r2SCAN predicts that Be replacing Si (site 1 of 2) in 4H-silicon carbide (sublattice concentration 1/36) (remark: doubtful) has a substitution energy of 3.85 eV.
SOGGA gives I substituting for S (site 2 of 3) in Re2S3Te in P-1 (1 in 18) (remark: doubtful: it includes the strain energy of another functional's geometry) a substitution energy of 2.15 eV.
LDA gives Ag replacing Cd in BeCdGe$_{2}$P$_{4}$ in No. 82 (sublattice concentration 1/5) (remark: doubtful: it includes the strain energy of another functional's geometry) a substitution energy of 0.94 eV.
vdW-DF3-opt2 gives In replacing Tl in Br$_{6}$GeScTl in No. 149 (sublattice concentration 1/6) (remark: doubtful: it includes the strain energy of another functional's geometry) a substitution energy of 0.32 eV.
r2SCAN predicts that Ca substituting for Sr in SrMg5 in P6/mmm (1 in 12) has a substitution energy of 0.20 eV.
r²SCAN+rVV10+SOC predicts that Sb replacing Bi in BiCsLiTl in No. 160 (sublattice concentration 1/8) (remark: doubtful: it includes the strain energy of another functional's geometry) has a substitution energy of -0.21 eV.
PBEsol gives Ca replacing Ba in cubic perovskite BaNbO$_{3}$ in No. 221 (sublattice concentration 1/8) a substitution energy of 0.80 eV.
MS2 predicts that In replacing Pb in PbS$_{2}$ (lead(IV) sulfide) in No. 205 (sublattice concentration 1/16) (remark: doubtful: it includes the strain energy of another functional's geometry) has a substitution energy of 0.43 eV.
r2SCAN gives Cd replacing Ga (site 3 of 3) in Ga$_{5}$InSb$_{6}$ in No. 115 (sublattice concentration 1/10) a substitution energy of 0.69 eV.
vdW-DF2 predicts that Mo replacing Hf in ordered Hf$_{0.2}$Zr$_{0.8}$Zn in No. 123 (sublattice concentration 1/4) (remark: doubtful: it includes the strain energy of another functional's geometry) has a substitution energy of 1.49 eV.
MACE-MPA-0 (machine-learned potential) gives Pt replacing Sn in Cu$_{2}$ZnSnSe$_{4}$ (CZTSe) in No. 121 (sublattice concentration 1/4) a substitution energy of 1.41 eV.
PBEsol gives C replacing O (3-fold site) in GdNbO$_{4}$ (gadolinium niobate) in No. 15 (sublattice concentration 1/16) (remark: doubtful: a label or description may not fit the structure that was computed) a substitution energy of 8.87 eV.